DFT results

According to ωB97M-V//ωB97X-D3(BJ), gaseous SO2 (name: sulfur dioxide) has an O 2p contribution to the hole orbital after ionisation without geometry relaxation of 66 %, a S 3s contribution to the hole orbital after ionisation without geometry relaxation of 17 %, a S 3p contribution to the hole orbital after ionisation without geometry relaxation of 10 %, a residual weight of the vertically ionized orbital after projecting out the occupied free-atom shells of 7 % and an rms radius of the orbital vacated by ionization without geometry relaxation of 1.5 angstrom.